With r2SCAN+rVV10, we obtain for the reaction Si-N + HF → Si-F + H-N of one molecule with one Si-N bond in hydrogenated amorphous silicon carbonitride (a-SiCN:H, 39 at.% H, Si36N22C28H54 cell) (at one 1.76 Å bond picked for a low transition state, with the attacked Si bonded to 1 H, 1 N and 2 C, and the leaving N to 3 Si at angles of 106° and 117° to the bond) (remark: the glass is a bond-switching model) a ZPE correction to the energy of the reactant complex (relative to the isolated molecule and pristine glass) of 0.06 eV and a ΔZPE of reaction (vs. free molecule + bare glass) of 0.11 eV.